Q: What does r²SCAN give for Ni_i migration in Ti5Si3 in P6_3/mcm?
A: The Ni magnetic moment at the saddle point is 0.0 μ_B, the saddle-point relaxation volume is 10.8 Å³, the shortest Ni-Ti interatomic distance at the saddle point is 2.24 Å and the shortest Ni-Si interatomic distance at the saddle point is 2.64 Å.

Task: estimate the r²SCAN result for the Ni-O pair (Ni on Cu's site and interstitial O) in Cu in Fm-3m (108-site supercell, 3.15 Å apart, sharing 3 host neighbours, O beside 6 Cu).
Answer: atomic magnetic moment of nickel 0.00 μ_B and atomic magnetic moment of oxygen 0.00 μ_B

Task: estimate the r²SCAN result for Ni migration by the interstitial mechanism in Zr in P63/mmc.
Answer: Ni magnetic moment at the saddle point 0.0 μ_B, saddle-point relaxation volume 12.0 Å³ and shortest Ni-Zr interatomic distance at the saddle point 2.32 Å

Task: estimate the PBEsol result for a foreign Ni atom on the (111) crystal face of Rh in Fm-3m (unreconstructed, with the B step (close-packed, with a triangular microfacet), on the vicinal (332) surface with terraces 12.3 Å wide, one Ni per 8.0 Å of step, with Ni as an adatom on the terrace, in an hcp hollow).
Answer: atomic magnetic moment of nickel 0.5 μ_B